First-principles data

At the r²SCAN level, $\mathrm{Cl_{i}}$ diffusion in TaN (tantalum(III) nitride) (P$\bar{6}$m2) (Cl substitutional on a N site by kick-out in the ground state, highest saddle of [001] migration, Cl coordinated by 3 N + 6 Ta) shows an energy ħω of the lower of the two Cl modes transverse to the diffusion path (frozen lattice) of 67 meV and a higher vibrational energy ħω of Cl perpendicular to the migration path (host atoms fixed) of 68 meV. At the r²SCAN level, one Cl atom captured by the Mo monovacancy in MoSi$_2$ (moly disilicide) (I4/mmm) (Cl coordinated by 5 Si) shows a Cl vibrational energy ħω (lowest of three modes, frozen host lattice) of 27 meV, a Cl LVM energy (middle of 3 modes, fixed host) of 27 meV and a ħω_max of the three Cl modes (fixed host) of 49 meV. According to r²SCAN, Cl in an interstitial position in IrSi (iridium monosilicide) (Pnma) (most favorable site, Cl coordination: 1 Si + 3 Ir, host Si off-lattice) has a Cl vibrational energy ħω (lowest of three modes, frozen host lattice) of 43 meV, a Cl LVM energy (middle of 3 modes, fixed host) of 47 meV and a ħω_max of the three Cl modes (fixed host) of 47 meV. At the r²SCAN level, $\mathrm{Cl_{i}}$ diffusion in IrO$_2$ (iridium(IV) oxide) (P4$_2$/mnm) (Cl substitutional on an O site by kick-out in the ground state, highest saddle of [001] migration, Cl coordinated by 6 O + 6 Ir) shows an energy ħω of the lower of the two Cl modes transverse to the diffusion path (frozen lattice) of 35 meV and a higher vibrational energy ħω of Cl perpendicular to the migration path (host atoms fixed) of 50 meV. At the r²SCAN level, one Cl atom captured by the Ta monovacancy in TaSi$_2$ (tantalum disilicide) (P6$_2$22) (chlorine with 5 Si and 1 Ta in its coordination shell) shows a Cl vibrational energy ħω (lowest of three modes, frozen host lattice) of 28 meV, a Cl LVM energy (middle of 3 modes, fixed host) of 31 meV and a ħω_max of the three Cl modes (fixed host) of 37 meV. According to r²SCAN, interstitial Cl in NbAl3 (I4/mmm) (another low site, Cl next to 3 Al and 2 Nb, 1.35 Å from the nearest ideal Al site) has a Cl vibrational energy ħω (lowest of three modes, frozen host lattice) of 20 meV, a Cl LVM energy (middle of 3 modes, fixed host) of 55 meV and a ħω_max of the three Cl modes (fixed host) of 57 meV.